Calculated properties

tetragonal Sc5AuGa2 (I4/mcm) was studied in r²SCAN, where its states at the Fermi level per eV per atom of its element (Sc 3d) equals 0.99, its states at the Fermi level per eV per atom of its element (Au 5d) equals 0.042, its states at the Fermi level per eV per atom of its element (Ga 4s) equals 0.013 and its states at the Fermi level per eV per atom of its element (Ga 4p) equals 0.18.

Ba5Cu (Cm) was studied in r²SCAN, where its states at the Fermi level per eV per atom of its element (Ba 5d) equals 0.53 and its states at the Fermi level per eV per atom of its element (Cu 3d) equals 0.017.

Within r²SCAN, Y3Ru3Zn (Cmcm) is found to have a states at the Fermi level per eV per atom of its element (Y 4d) of 0.41, a states at the Fermi level per eV per atom of its element (Ru 4d) of 0.79 and a states at the Fermi level per eV per atom of its element (Zn 3d) of 0.020.

Within r²SCAN, HfNiGe (Pnma) is found to have a states at the Fermi level per eV per atom of its element (Hf 5d) of 0.16, a states at the Fermi level per eV per atom of its element (Ni 3d) of 0.15, a states at the Fermi level per eV per atom of its element (Ge 4s) of 0.001 and a states at the Fermi level per eV per atom of its element (Ge 4p) of 0.040.

Within r²SCAN, hexagonal LiPrGe (P-62m) is found to have a states at the Fermi level per eV per atom of its element (Pr 5d) of 0.026, a states at the Fermi level per eV per atom of its element (Ge 4s) of 0.00 and a states at the Fermi level per eV per atom of its element (Ge 4p) of 0.037.

tetragonal CrFeCo2 (P4/mmm) was studied in r²SCAN, where its states at the Fermi level per eV per atom of its element (Cr 3d) equals 0.49, its states at the Fermi level per eV per atom of its element (Fe 3d) equals 0.25 and its states at the Fermi level per eV per atom of its element (Co 3d) equals 0.88.

monoclinic Sc8RuZn2 (C2/m) was studied in r²SCAN, where its states at the Fermi level per eV per atom of its element (Sc 3d) equals 0.59, its states at the Fermi level per eV per atom of its element (Ru 4d) equals 0.17 and its states at the Fermi level per eV per atom of its element (Zn 3d) equals 0.013.

orthorhombic FeRhIr2 (Pmm2) was studied in r²SCAN, where its states at the Fermi level per eV per atom of its element (Fe 3d) equals 0.80, its states at the Fermi level per eV per atom of its element (Rh 4d) equals 0.79 and its states at the Fermi level per eV per atom of its element (Ir 5d) equals 0.90.

Within r²SCAN, tetragonal Ti2FeNiPt2Ga2 (P-4m2) is found to have a states at the Fermi level per eV per atom of its element (Ti 3d) of 0.65, a states at the Fermi level per eV per atom of its element (Fe 3d) of 0.56, a states at the Fermi level per eV per atom of its element (Ni 3d) of 0.70, a states at the Fermi level per eV per atom of its element (Pt 5d) of 0.25, a states at the Fermi level per eV per atom of its element (Ga 4s) of 0.027 and a states at the Fermi level per eV per atom of its element (Ga 4p) of 0.23.

Within r²SCAN, tetragonal Sc9MgIn2 (P4/mmm) is found to have a states at the Fermi level per eV per atom of its element (Sc 3d) of 0.88, a states at the Fermi level per eV per atom of its element (In 5s) of 0.006 and a states at the Fermi level per eV per atom of its element (In 5p) of 0.16.

cubic Rb4CoH6 (Im-3m) was studied in r²SCAN, where its states at the Fermi level per eV per atom of its element (Co 3d) equals 0.059 and its states at the Fermi level per eV per atom of its element (H 1s) equals 0.031.

orthorhombic LaRh2Pd3 (Cmmm) was studied in r²SCAN, where its states at the Fermi level per eV per atom of its element (La 5d) equals 0.22, its states at the Fermi level per eV per atom of its element (La 4f) equals 0.048, its states at the Fermi level per eV per atom of its element (Rh 4d) equals 1.35 and its states at the Fermi level per eV per atom of its element (Pd 4d) equals 0.54.

Within r²SCAN, orthorhombic Hf6TaIn5 (Cmmm) is found to have a states at the Fermi level per eV per atom of its element (Hf 5d) of 0.76, a states at the Fermi level per eV per atom of its element (Ta 5d) of 0.76, a states at the Fermi level per eV per atom of its element (In 5s) of 0.016 and a states at the Fermi level per eV per atom of its element (In 5p) of 0.23.

orthorhombic FeIrZn (Imm2) was studied in r²SCAN, where its states at the Fermi level per eV per atom of its element (Fe 3d) equals 0.94, its states at the Fermi level per eV per atom of its element (Ir 5d) equals 0.46 and its states at the Fermi level per eV per atom of its element (Zn 3d) equals 0.019.

Pd8Pt2Cu (C2/m) was studied in r²SCAN, where its states at the Fermi level per eV per atom of its element (Pd 4d) equals 1.37, its states at the Fermi level per eV per atom of its element (Pt 5d) equals 1.59 and its states at the Fermi level per eV per atom of its element (Cu 3d) equals 0.41.

Rb6ScSe4 (P63mc) was studied in r2SCAN+rVV10, where its states at the Fermi level per eV per atom of its element (Sc 3d) equals 0.20 and its states at the Fermi level per eV per atom of its element (Se 4p) equals 0.013.